* GaB2As3 (Imm2, #44): PET-OMAD-S (machine-learned potential) volume 16.2 Å³ per atom
* Sr2CaSe3 (P-3m1, #164): LDA elastic constant C13 36.33 GPa, elastic constant C33 84.44 GPa, elastic constant C44 43.11 GPa, Poisson's ratio (Hill average) 0.240, longitudinal speed of sound in a polycrystal 4.576 km/s, transverse speed of sound in a polycrystal 2.676 km/s
* ZnSnS3 (R-3, #148): PBEsol lowest optical phonon at the zone centre (negative if imaginary) 65.19 cm⁻¹
* Zr3N2O3 (Cmcm): PBEsol lowest optical phonon at the zone centre (negative if imaginary) 112.0 cm⁻¹, mean electronic relative permittivity 5.888, long-wavelength refractive index (mean over directions) 2.426
* K2Ba2BiSb (P-4m2, #115): DSH theoretical smallest direct gap 1.888 eV
* Cu2Al3 (P-3m1), -1% uniaxial strain along [11-20]: r2SCAN mean transverse strain 0.287 %
* Rb2PdF2I2 (Pmm2, #25): optB88-vdW volume 30.7 Å³ per atom
* Eu3Mg2Cu2P4 (P-3m1): PBEsol transverse speed of sound in a polycrystal 2.980 km/s, elastic Debye temperature 363.4 K
* BeAu2SnS4 (I-4, #82): r2SCAN theoretical band gap 0.34 eV
* Al2PSb (P3m1, #156), -3% strain applied along the [11-20] axis: revPBE0 theoretical smallest direct gap 1.508 eV
* MgBeSn2As4 (I-4, #82): SOGGA11 hole mass (harmonic mean over directions) 0.141 m_e
* TiGeO4 (C2/m, #12): r2SCAN volume 10.9 Å³ per atom